[MS2] L12 TiRh3, +3% uniaxial strain along [111]: D(E) averaged from about 0.2 eV below to about 0.2 eV above EF = 0.799 states/eV per atom, average vF = 4.309 10⁵ m/s
[PBEsol] MgZn4O5 in #87: ΔHf = -1.64 eV/atom
[HSE06] CsPbTlCl6 in #149: theoretical Eg = 3.07 eV
[PBEsol+D3(BJ)] AsTe2 in #12, +3% shear strain between [001] and [010]: strain energy = 1.201 meV/atom, shear stress = 0.521 GPa
[PBEsol] Rb2PbSb2 in #72 (remark: without LO-TO splitting): maximum zone-center phonon frequency (no LO-TO splitting) = 149 cm-1
[HSE12] AgNi2In in #194: D(E) averaged from about 0.2 eV below to about 0.2 eV above EF = 0.328 states/eV per atom
[DD-r2SCANH] CaGaAlS4 in #125: theoretical Eg = 4.15 eV
[SOGGA] CuAuAg4 in C2/m (remark: doubtful: the cell and its end members may not have kept one structure): ΔE_mix vs. Immm AuAg2 and Immm CuAg2 = 12.39 meV/atom
[PET-OMat-S (machine-learned potential)] Cd2HgZn3S6 in #156: lowest Γ-point phonon frequency excluding acoustic modes (imaginary reported as negative) = 25.35 cm-1, average lattice thermal conductivity at room temperature = 2.899 W/(m K), lattice thermal conductivity perpendicular to the c axis at room temperature = 3.425 W/(m K), lattice contribution to the c-axis thermal conductivity at room temperature = 1.848 W/(m K), isotopically pure lattice thermal conductivity κ_pure at room temperature, averaged over x, y and z = 2.971 W/(m K)
[r2SCAN] BaAg2SnS2Se2 in C2, +1% biaxial strain in the (001) plane: lowest Γ-point phonon frequency excluding acoustic modes (imaginary reported as negative) = 38.75 cm-1
[HSE06] YAu2Si2 in #139: cell volume per atom = 18.3 Å³/atom
[r2SCAN] Ga5Al3Sb8 in P3m1: lowest Γ-point phonon frequency excluding acoustic modes (imaginary reported as negative) = 23.78 cm-1, average lattice thermal conductivity at room temperature = 29.66 W/(m K), lattice thermal conductivity perpendicular to the c axis at room temperature = 33.49 W/(m K), lattice contribution to the c-axis thermal conductivity at room temperature = 21.99 W/(m K), isotopically pure lattice thermal conductivity κ_pure at room temperature, averaged over x, y and z = 30.25 W/(m K)
[r2SCAN+rVV10] tetradymite Bi2Te2S, -3% uniaxial strain along [11-20], other dimensions held: strain energy = 7.592 meV/atom, uniaxial stress σ (positive in tension) = -2.621 GPa
[SevenNet-l3i5 (machine-learned potential)] LiAgCdSiSe3Te in P1: ΔHf = -0.54 eV/atom
[r2SCAN] SrHg2In2 in #139, on the lattice of SrHg2Al2: lowest Γ-point phonon frequency excluding acoustic modes (imaginary reported as negative) = 41.24 cm-1
[r2SCAN] Sr3ZnO4 in #121: theoretical Eg = 2.75 eV
[TM] Sc3AlN4 in #166, +2% biaxial strain in the (0001) plane: theoretical minimum direct band gap = 1.565 eV
[MS-B86bl] YHfInAl in #99: cell volume per atom = 22.1 Å³/atom
[r2SCAN] Al3GaAs2Sb2 in #5: ΔHf = -0.40 eV/atom
[HSE06] NbRuCu in #107: D(E) averaged from about 0.2 eV below to about 0.2 eV above EF = 0.319 states/eV per atom, average vF = 2.748 10⁵ m/s
[HISS] NiCo in Pm-3m: theoretical Eg = 0.00 eV
[r2SCAN] full-Heusler NbFe2Al: lowest Γ-point phonon frequency excluding acoustic modes (imaginary reported as negative) = 247.4 cm-1, average lattice thermal conductivity at room temperature = 50.64 W/(m K), isotopically pure lattice thermal conductivity κ_pure at room temperature, averaged over x, y and z = 54.72 W/(m K)
[HSE06+D3(BJ)] ZrSn2S2Se4 in #156, +2.4% uniaxial strain along [0001]: lowest Γ-point phonon frequency excluding acoustic modes (imaginary reported as negative) = 21.64 cm-1
[HSE06] Cs2YbCl4 in #139 (remark: doubtful): theoretical minimum direct band gap = 2.771 eV
[PBEsol] Ta4CoP in #97 (remark: doubtful): e-ph resistivity at room temperature (I ∥ ab) = 86.50 micro-ohm cm, ρph(300 K) along c = 72.78 micro-ohm cm, electron-phonon mass enhancement parameter λ = 0.159, electron mean free path at room temperature = 6.200 nm
[HSE06] V2AsC MAX phase: cell volume per atom = 11.5 Å³/atom
[PET-MAD-S 1.6 (machine-learned potential)] ZrCu3S4 in #121 (remark: without LO-TO splitting): maximum zone-center phonon frequency (no LO-TO splitting) = 358 cm-1
[optB88-vdW] Ti5Nb in #189 (remark: doubtful: it includes the strain energy of another functional's geometry): ΔHf = 0.05 eV/atom
[PBEsol] NaLiSeO4 in #82: electron effective mass m* = 0.68 m0
[PBEsol] Co2AlSi in #225, +1.6% biaxial strain in the (110) plane, other dimensions held: D(E) averaged from about 0.2 eV below to about 0.2 eV above EF = 0.362 states/eV per atom, average vF = 4.967 10⁵ m/s, DOS spin polarization near EF = 40.27 %, maximum local spin moment = 0.609 Bohr magnetons, strain energy = 8.444 meV/atom, mean in-plane stress σ∥ (positive = tensile) = 7.588 GPa
[r2SCAN] ScAu3Al2 in #123: cell volume per atom = 17.1 Å³/atom
[GW (G₀W₀@r2SCAN)] calcium nitride (Ca3N2) in #164, +2.4% biaxial strain in the (10-10) plane, other dimensions held: theoretical minimum direct band gap = 2.591 eV [experiment: unstrained Ca3N2 (α, anti-bixbyite, Ia-3): band gap 1.55 eV]